PtSSe in Pm, sheet, 1 layer | rVV10 | electron affinity χ 4.68 eV
KLiMgO2 in C2/m, monoclinic, (100) surface, slab thickness = 9.3 Å | HSE06 | electron affinity χ 1.26 eV
Cs2MgCl4 in I4/mmm, tetragonal, (100) surface, slab thickness = 7.6 Å | r2SCAN | electron affinity χ 1.19 eV
CdZn3S2Te2 in P3m1, trigonal, (11-20) surface, slab thickness = 8.3 Å | LDA | electron affinity χ 4.14 eV
Na2ZrCl6 in R-3, rhombohedral, sheet, 4L | MS-PBEl | electron affinity χ 4.06 eV
scheelite-type NdAsO4, (001) surface, slab thickness = 5.7 Å | N12-SX | electron affinity χ 2.48 eV
Mg2MnSe3 in Imm2, (100) surface, 6.3 Å film | HSE12 (remark: not the ground state) | electron affinity χ 3.04 eV
CaCoF4 in I41/a, (001) surface, 8.2 Å film | PBEsol | electron affinity χ 4.38 eV
Cs2Cu2SSe in Amm2, orthorhombic, (010) surface, slab thickness = 5.4 Å | HSE06 | electron affinity χ 0.70 eV
Tl5Br4I in C2/m, monoclinic, (110) surface, slab thickness = 8.9 Å | HSEsol | electron affinity χ 2.56 eV
CsC2N5 in C2/c, monoclinic, (001) surface, slab thickness = 15.0 Å | HSE12 | electron affinity χ 1.46 eV
ThCr2Si2-type RbCo2Se2, (101) surface, slab thickness = 11.0 Å | HSE06 (remark: doubtful) | electron affinity χ 3.87 eV
Y2OBr2 in C2/m, monoclinic, sheet, 1 monolayer | HISS+SOC (remark: doubtful: this k-mesh is coarse for a metal) | electron affinity χ 3.98 eV
InAlS2 in Ima2, (010) surface, 9.0 Å film | r2SCAN | electron affinity χ 3.13 eV
MgCu2Se2, (11-20) film, thickness ≈ 8 Å, indices referred to the ordered cell, Te substituted for the outermost Se | mBEEF | electron affinity χ 3.71 eV
In3GaTeSe3, sheet | HSE06 (remark: doubtful) | electron affinity χ 4.20 eV